DFT results

Formula & Symmetry & Theory & Magnetic moment per atom [μB/atom] \\
\hline
SeCl4 & Fd-3m & r2SCAN+rVV10 & 0.0 \\
LuSbSe & P4/nmm, tetragonal & rev-vdW-DF2 & 0.0 \\